{"formula": "V2MoO6F4", "sg": "P2_1", "xc": "r2SCAN+rVV10", "heat of formation [eV/atom]": -2.5}
{"formula": "lutetium nickel oxide Lu4Ni3O9", "sg": "P-1", "xc": "r2SCAN", "remark": "the magnetic order is undecided", "largest atomic magnetic moment [μB]": 1.61, "magnetization [T]": 0.13, "energy gain of the FM state over the most stable alternative spin configuration [meV per magnetic atom]": -60}
{"formula": "GeIrO4", "sg": "I4_1md", "xc": "r2SCAN", "atomic volume [Å3/atom]": 10}
{"formula": "manganese iron silicide MnFe3Si2", "sg": "P-3m1", "xc": "r2SCAN", "magnetic moment [Bohr magnetons per atom]": 1.6}